DFT results

When the reaction Ru(acac)3* → Ru(CH3C(O)CHC(CH2)O)(acac)2* + H* on Ru(0001) precovered with 0.6 acac per nm² (1.59 nm² cell, acac: acetylacetonate) is calculated with r2SCAN+rVV10//rev-vdW-DF2 (remark: the same calculation in rev-vdW-DF2 missed its lab check on clean surfaces' barriers; any barrier to entering the layer is left out), the energy of the transition state relative to the gas-phase reactant is -3.65 eV.